HSE06 predicts that chalcopyrite-type zinc silicon diphosphide ((110) in-plane biaxial strain of -1.6%) has an electron band mass of 0.33 mₑ. Experiment gives unstrained ZnSiP2 (I-42d) an electron mass of 0.4 m_e (single crystal).
LDA predicts that Ge₂H₂Cl₄ in No. 14 has an electron band mass of 1.33 mₑ.
r2SCAN+D3(BJ) gives ZrS3 in Cmcm (+1% uniaxial strain along [001]) an electron band mass of 0.81 mₑ.
OFR2 predicts that Rb₂HCl in No. 123 has an electron band mass of 0.58 mₑ.
r²SCAN gives SrCaY4O8 in F-43m (-0.8% biaxial strain in the (001) plane) an electron band mass of 0.47 mₑ.
r²SCAN gives Al₈PAs₃Sb₄ in No. 5 (remark: doubtful) an electron band mass of 0.33 mₑ.
PBEsol predicts that SrTlAlSe₄ in No. 125 (remark: doubtful: the gap is so narrow that the bands may be inverted) has an electron band mass of 0.14 mₑ.
SCC-DFTB+LJ (tight binding) gives C₂₈H₂₂O₂S₄ in No. 14 (at a pressure of 1.5 GPa) an electron band mass of 4.02 mₑ.
LDA predicts that Li₅PO in No. 123 has an electron band mass of 0.49 mₑ.
r²SCAN predicts that In₂Al₄As₅P in No. 156 has an electron band mass of 0.40 mₑ.
HSE06 gives Pb4SSe2Te in R3m (remark: doubtful) an electron band mass of 0.15 mₑ.
PBEsol predicts that In₄SnS₄ in No. 205 has an electron band mass of 0.16 mₑ.